Computed values

According to r2SCAN with half a core hole, a hydroxyl's O at interstitial H (charge +1) in non-crystalline In-Zn oxide of metal composition In:Zn = 5:1 (remark: such values missed their lab check; a learned potential made the glass; some sites include a lasting rearrangement of the glass) has a mean O K-edge XAS centroid shift over 28 sites, relative to the same atom in the defect-free structure of 1.52 eV, a defect-induced shift of the O K-edge XAS centroid for the same atom (lowest of 28 sites) of 1.06 eV, a first-moment (centroid) shift ΔE of the O K-edge absorption versus the same atom in the defect-free host, highest of 28 sites of 1.94 eV, an O K-edge XAS centroid shift std. dev. (1σ, 28 sites) of 0.22 eV, an O K-edge XAS center-of-mass shift vs. the same atom with no defect (avg. of the 6 sites with 2 O–In and 1 O–Zn bonds) of 1.42 eV and a shift of the O K-edge absorption centroid relative to the same atom without the defect, mean over the 17 sites bonded to 3 In of 1.54 eV.